Computed values

the reaction Mo((CH3)3CN)(NH)* → Mo(NH)* + (CH3)3CN* on Mo/N-terminated β-Mo2N(001); rev-vdW-DF2 (remark: this method missed its lab check; the program warned about an electronic state; only an estimate, as no saddle converged); activation barrier from the adsorbed reactant 1.40 eV
amorphous Si3N4 film surface with NH2 and NH site densities of 4.3 and 4.3 nm⁻², respectively, reaction Mo(CO)6 → MoC6O6(NH2)* (in which the surface's Si-N bond parts, with what it took from the surface in brackets) at a full inhibitor layer of benzenethiol (bound by PhSH + NH2* → C6H5S* + NH3; 3.4 per nm²), at a gas pressure of 10 Pa, in a 1.16 nm² simulation cell; transition-state theory on ωB97M-V//r²SCAN+rVV10 (remark: not checked against measurements; its edge-sharing tetrahedra may be unusually reactive; one patch of a glass that a learned potential made; the slab has a lower form; with estimated vibrations); log10 of the rate constant of the reaction from the adsorbed state in s⁻¹ (250 °C) -18.6
a-InGaZnO4 model prepared by cooling at 3 K/ps, O atom (bonded to 1 Ga and 2 Zn; 3.89 Å from the defect) at an O vacancy holding two H (charge +2; as one H on metal and a hydroxyl; the missing O was bonded to 2 In and 1 Ga; nearest metals Ga at 1.9 Å, In at 2.0 Å, In at 2.3 Å, Ga at 3.3 Å and Zn at 3.6 Å); r2SCAN (remark: not checked against measurements; a learned potential made the glass; without the cell's charged background, about 0.2 eV higher per unit of positive charge; with the core hole its sign may differ); initial-state O 1s binding-energy shift (relative to its element's mean in the defect-free film) -0.04 eV; initial-state O 1s binding-energy shift (relative to the same atom without the defect) 0.08 eV
isolated neutral Al–Nb atom pair, lowest potential curve found, separated-atom asymptote set to zero; scalar-relativistic Hartree-Fock (remark: not checked against measurements); interaction energy (0.5 Å apart) 1066.9 eV; interaction energy (0.6 Å apart) 595.4 eV; interaction energy (0.7 Å apart) 362.0 eV; interaction energy (0.8 Å apart) 237.1 eV; interaction energy (0.9 Å apart) 160.7 eV; interaction energy (1 Å apart) 108.9 eV
dissociation of adsorbed Ti(NH3)I into adsorbed Ti(NH2)I and H on the N/Ti-terminated TiN(100) surface; RPBE//rev-vdW-DF2 (remark: this method puts whole depositions too far uphill); reaction energy (each species adsorbed separately) -0.58 eV
tetragonal NbP (#109), freestanding nanowire (growth direction [110], diameter 1.25 nm), 36 atoms per unit cell, composition Nb18P18; PBEsol on rescaled r²SCAN geometries (remark: not checked against measurements; partly reconstructed from the ideal cut); excess energy over the bulk crystal (0 K) 0.731 eV/atom; excess energy per nominal surface area (0 K) 2.31 J/m²
Ru(10-15) with adsorbed CH3CHC(C)O; RPBE//rev-vdW-DF2 (remark: the same calculation in rev-vdW-DF2 missed its lab check); formation energy (against CH4(g), H2O(g) and H2(g)) 4.13 eV
Si(111), with one CH3 on each top Si atom, etch step (*Si)3Si(CH3) + H2O(g) + H2O(g) → (*Si)2Si(CH3)(OH) + *SiH + H2O(g) (H2O breaking the Si-Si back bond, with a second H2O as the proton's relay), 1.15 nm² cell; HSE06-D3(BJ)//r²SCAN+rVV10 with a ωB97M-V cluster correction (remark: r2SCAN+rVV10 missed its lab check on barriers; a higher saddle may lie on the way; the saddle covers only a later part of the step; the saddle covers only part of the step); reverse barrier (from the adsorbed products) 2.72 eV
Ti(OtBu)4 adsorbed on α-cristobalite SiO2(101) with 4.9 single silanols per nm², coverage 0.61 per nm², intact; rev-vdW-DF2//r²SCAN+rVV10 (remark: the same calculation in r2SCAN+rVV10 missed its lab check); adsorption energy (negative if bound) -1.21 eV
reaction SbOCl2(g) + e⁻ → SbOCl⁻(g) + Cl(g); PBE0-D3(BJ)//ωB97X-D3(BJ) (remark: not checked against measurements); thermochemical threshold energy at 0 K -0.08 eV
splitting of the Ge–H bond in Ge(GeH3)3–H (a cluster mimicking Ge) on reaction with HF under aqueous conditions, 3 additional explicit water molecules, 1 M etchant, direct pathway without adduct formation; LC-ωPBE-D3(BJ)/SMD//B3LYP-D4 (remark: this method missed its lab check; ωB97M-V's barriers for Ge and SiGe are far above those from measured etch rates); Gibbs energy barrier at 25 °C (largest rise from the reactants or any minimum reached first) 150.2 kJ/mol; log10 of the Eyring rate per bond in s⁻¹ (25 °C, 1 mol/L of etchant) -13.5
Langmuir–Hinshelwood step Al(CH3)3Br* + MoO2Br* → Al(CH3)2Br* + MoO2(CH3)Br* on Mo(110); optB88-vdW//rev-vdW-DF2 (remark: the same calculation in rev-vdW-DF2 missed its lab check; an adsorbate has partly split; a pose with a barely broken bond is lower; the path may rise further; only an estimate, as no saddle converged; a reactant or product has no intact minimum; further bonds break past the saddle); activation barrier from the separately adsorbed reactants 0.98 eV
slab model of the monoclinic Hf0.5Zr0.5O2 (100) surface (P21/c, free-standing, 6 cation layers), layer-by-layer Hf/Zr alternation, 2 O per surface exchanged for F (2 F per O) in a 27 Å² cell; LDA on r²SCAN+rVV10 geometries (remark: not checked against measurements); surface energy (mean of both faces, relative to the crystal and free HF and H2O at 0 K) -0.86 J/m2; energy relative to the bulk monoclinic (P21/c) phase and free HF and H2O at 0 K -245.4 meV per cation; energy change from the bare film (per O replaced by 2 F, taking up HF and giving off H2O, negative if favorable) -2.378 eV; magnitude of the difference between its faces' vacuum levels 0.00 eV
ZnO (P63mc) with I on 6.25% of the O sites (2.6×10²¹ cm⁻³), periodic array of neutral dopants, at the undoped r2SCAN lattice, no spin-orbit coupling; HSE06 on r²SCAN geometries (remark: this method missed its lab check; the mass is rough, as the band is strongly mixed); optical effective mass of the electrons 0.545 m_e; unscreened plasma energy 2.59 eV
gas-phase reaction RhCl(cod) → Rh(cod) + Cl, cod: 1,5-cyclooctadiene; a collision-limit estimate on CCSD(T)//PBE0-D3(BJ) (remark: not checked against measurements); log10 of an upper bound on the high-pressure rate constant in s⁻¹ (200 °C) -27.4; log10 of an upper bound on the high-pressure rate constant in s⁻¹ (300 °C) -19.6; log10 of an upper bound on the high-pressure rate constant in s⁻¹ (400 °C) -14.2
the aqueous equilibrium [MoO2(OH)2(H2O)] + C6H6O2 ⇌ [MoO2(C6H5O2)(OH)(H2O)] + H2O, ligand, in any protonation state: catecholate; ωB97M-V/C-PCM//B3LYP-D4 with no outer waters (remark: not checked against measurements, and ωB97M-V/SMD's mean absolute error on binding constants is 8.1 log units); log10 of the equilibrium constant at 25 °C 0.8
Si (Fd-3m) with In on 1.56% of the Si sites (7.7×10²⁰ cm⁻³), periodic array of neutral dopants, at the undoped r2SCAN lattice, no spin-orbit coupling; r2SCAN (remark: the same calculation in HSE06 missed its lab check); optical effective mass of the holes 0.379 m_e; unscreened plasma energy 1.68 eV
wurtzite GaN (P63mc), interstitial Ga, in its lowest form at each charge; DD-r²SCAN (remark: not checked against measurements); lowest principal value of the elastic dipole (positive if it expands the crystal) (charge +3, Fermi level at the valence band top) 12.3 eV; middle principal value of the elastic dipole (positive if it expands the crystal) (charge +3, Fermi level at the valence band top) 22.3 eV; highest principal value of the elastic dipole (positive if it expands the crystal) (charge +3, Fermi level at the valence band top) 22.3 eV
amorphous In-Ga-Zn-O (In:Ga:Zn = 4:1:1), O atom (bonded to 3 In and 1 Zn; 3.69 Å from the defect) at an O vacancy (charge 0; the missing O was bonded to 4 In; nearest metals In at 1.7 Å, In at 1.9 Å, In at 2.4 Å, In at 2.7 Å and In at 3.5 Å); r2SCAN (remark: such values missed their lab check; a learned potential made the glass); quadrupole coupling C_Q of ¹⁷O -3.68 MHz; field-gradient asymmetry η 0.34
FE ZrO2(111) (Pca2_1) between (111)-oriented molybdenum plates with no voltage across them, abrupt single-domain model, 6 cation planes across the film, bcc Mo lattice-matched to the film by strain, cubic fluorite as the polarization reference; LDA on r²SCAN+rVV10 geometries (remark: the same calculation in HSE06 missed its lab check; the electrode is strained by up to 6.8%); electron barrier (interface that the polarization points away from) 0.59 eV; electron barrier (interface that the polarization points toward) 0.86 eV; hole barrier (interface that the polarization points away from) 3.21 eV; hole barrier (interface that the polarization points toward) 2.94 eV
SiH3CH3* fragmentation step giving CH3* + SiH3* on an Cu(111) slab; optB88-vdW//rev-vdW-DF2 (remark: the same calculation in rev-vdW-DF2 missed its lab check; a lower path, on which other bonds change too, may exist); activation barrier from the adsorbed reactant 1.69 eV; energy of the transition state relative to the gas-phase reactant 1.39 eV
oxidation of In(OH)2(H2O)-PH2 (cluster representation of InP) at its In–P bond by the aqueous H2O2/H3O⁺ system, multi-step oxidation pathway, 3 extra explicit waters, 1 mol L⁻¹ pre-associated etchant; r²SCAN-D4/SMD//B3LYP-D4 (remark: this method missed its lab check; the change with temperature is unreliable; the metal has fewer neighbors than in many solids, so may react far more easily than its film; the metal may hold too few waters; ωB97M-V's barriers on metals are below measured ones); log10 of the Eyring rate per bond in s⁻¹ (80 °C, 1 mol/L of preassociated etchant) 3.3
a-InGaZnO (In:Ga:Zn = 1:3:2) with one O atom replaced by F, host O site with Ga/Zn/Zn/In neighbours originally at 1.79/1.94/2.10/2.41 Å, EF at CB minimum, w.r.t. ½F2 and ½O2; DD-PBE0 (remark: a learned potential made the glass; not checked against measurements; one site in one model); formation energy (charge +1) -0.13 eV
a-HfO2 functionalized with OH at 6.7 groups/nm², surface Hf atom (bonded to 6 O, and to I of the adsorbate; 3.1 Å below the adsorbate-free surface's top heavy atom) beside intact adsorbed HfI4, adsorbed at an areal density of 0.84/nm²; r²SCAN ΔSCF on r²SCAN+rVV10 geometries (remark: its lab check passed, but had no case like this; one small patch, and a learned potential made the glass; less sure for a transition metal in a compound); core-level Hf 4f7/2 binding-energy shift (relative to the substrate's own line) 0.40 eV; initial-state part of the Hf 4f7/2 shift (relative to the substrate's own line) 0.45 eV; final-state (screening) part of the Hf 4f7/2 shift (relative to the substrate's own line) -0.05 eV
V_O defect in amorphous Ga-Zn oxide, Ga/Zn = 2/1, number of atoms: 168, sample index: 8; HSE06 + transition-state theory with r²SCAN prefactors (remark: a learned potential made the glass; not checked against measurements; corrected for the glass's own relaxation); log10 of the defect's diffusivity in cm²/s (charge +2, at 100 °C) -21.5; log10 of the defect's diffusivity in cm²/s (charge +2, at 200 °C) -17.4; log10 of the defect's diffusivity in cm²/s (charge +2, at 300 °C) -14.8; log10 of the defect's diffusivity in cm²/s (charge +2, at 400 °C) -13.0
(11-25)[1-100] symmetric tilt grain boundary of hcp Hf; r2SCAN (remark: a lower structure may exist; may depend on the cell's size); shortest Hf-Hf distance 2.82 Å
InMe3 adsorbed on θ-TaN(0001), with a full layer of NH in the places of the next N, 1.12 intact molecules per nm²; r²SCAN+rVV10 (remark: not checked against measurements; an idealized termination); adsorption energy (negative if bound) -0.73 eV
Hf0.5Zr0.5O2 (polar orthorhombic, Pca2_1) co-doped with La on 6.25% and Ce on 3.12% of cation sites, with charge-compensating vacancies on 1.56% of the O sublattice, stress-free, Zr15Hf14La2CeO63 SQS supercell, one configuration; r2SCAN (remark: not checked against measurements); mean optical permittivity 4.91
amorphous In-Zn oxide (In:Zn = 5:1), Zn atom (bonded to 5 O at 2.04 to 2.46 Å), defect-free, quenched sample 2; r2SCAN (remark: such values missed their lab check; a learned potential made the glass); quadrupole coupling C_Q of ⁶⁷Zn 19.1 MHz; field-gradient asymmetry η 0.67
cubic MgAg2Zn (#225); PBEsol (remark: not checked against measurements); Fermi surface area summed over both spins 35.3 Å⁻²; mean Fermi velocity 13.8 ×10⁵ m/s; density of states at the Fermi level 0.261 states/(eV atom)
cubic AlAs, carbon-vacancy pair (C_{As}–V_{As}), ground-state configuration in each charge state; DD-r²SCAN (remark: not checked against measurements); relaxation volume (charge 0) -39.5 Å³; slope of the formation energy with tensile biaxial strain in the (001) plane (charge 0, minimum over orientations) 160 meV/%; slope of the formation energy with tensile biaxial strain in the (001) plane (charge 0, maximum over orientations) 223 meV/%; slope of the formation energy with tensile strain under uniaxial stress along [110] (charge 0, minimum over orientations) 38 meV/%; slope of the formation energy with tensile strain under uniaxial stress along [110] (charge 0, maximum over orientations) 136 meV/%
diamond (C), substitutional iodine (I_{C}), q = +1; r2SCAN; on-site force constant of I (softest direction) 40.5 eV/Å²; on-site force constant of I (intermediate direction) 54.5 eV/Å²; on-site force constant of I (stiffest direction) 54.5 eV/Å²